Calculated properties

- RbMn₂PuCl₈ (R32, No. 155): r²SCAN+U+rVV10 net spin moment 1.25 μB per atom
- EuMo₂Ge₂N (P4/mmm, No. 123): r²SCAN net spin moment 1.07 μB per atom
- FrFe₂Te₃ (Cmcm, No. 63): r²SCAN+rVV10 net spin moment 0.00 μB per atom
- NiThF₆ (Fm3̄m, No. 225): r²SCAN+U net spin moment 0.00 μB per atom
- CoNi₃Pd₄ (C2/m, No. 12): r²SCAN net spin moment 0.76 μB per atom
- Sc₆MoBi₂ (P6̄2m, No. 189): r²SCAN net spin moment 0.00 μB per atom
- Na₄PaU₃S₈ (R3̄m, No. 166): r²SCAN net spin moment 0.00 μB per atom
- Nb₁₃V₃ (Amm2, No. 38): r²SCAN net spin moment 0.00 μB per atom
- La₃IrIn (Cm, No. 8): r²SCAN net spin moment 0.00 μB per atom
- NpBrCl4 (P-1): r²SCAN+rVV10 net spin moment 0.33 μB per atom
- Ca₂Sb (P4/nmm, No. 129): r²SCAN+rVV10 net spin moment 0.33 μB per atom
- Tl3Bi2NpSe6 (C2/m): r²SCAN+rVV10 net spin moment 0.00 μB per atom
- HgMnCl₆ (R3̄m, No. 166): r²SCAN+U+rVV10 net spin moment 0.00 μB per atom
- Sc2FeAl3 (P63/mmc): r²SCAN net spin moment 0.00 μB per atom
- Ca₂MnZn₃Ge₄ (P4̄m2, No. 115): r²SCAN net spin moment 0.00 μB per atom
- Ba₃ZnMo₂O₉ (C2, No. 5): r²SCAN+U net spin moment 0.00 μB per atom
- LaZrOSe₂ (C2/m, No. 12): r²SCAN net spin moment 0.00 μB per atom
- RbPuMo2O8 (P-3m1): r²SCAN net spin moment 0.42 μB per atom
- Sr₂NiPd₄Ge₃ (P4̄m2, No. 115): r²SCAN net spin moment 0.00 μB per atom
- Ba3Fe2Ge4O14 (C2): r²SCAN+U net spin moment 0.00 μB per atom
- hexagonal CoO: r²SCAN+U net spin moment 0.00 μB per atom
- CoGeF₆ (R3̄, No. 148): r²SCAN+U net spin moment 0.00 μB per atom
- Fe₃Ga (Pm3̄n, No. 223): r²SCAN net spin moment 1.90 μB per atom
- FeIr (C2/m, No. 12): r²SCAN net spin moment 0.00 μB per atom